Calculations on the Cu_i–C_O center in alpha-quartz SiO2 (charge +1, spin 1, about C1 symmetry, nucleus: O with 2 Si at 1.64 to 1.68 Å and 1 Cu at 2.05 Å, 2.6 Å from the atom with the most spin) with hybrid DFT (HSE06) (remark: the ground state is unsure) yield an isotropic ¹⁷O hyperfine coupling a of -24.3 MHz, an axial ¹⁷O hyperfine coupling b (A∥ = a + 2b) of -6.11 MHz, a net spin on the atom (in its Voronoi cell) of 0.073 electrons, a net s spin on the atom (in its PAW sphere) of 0.006 electrons and a net p spin on the atom (in its PAW sphere) of 0.060 electrons.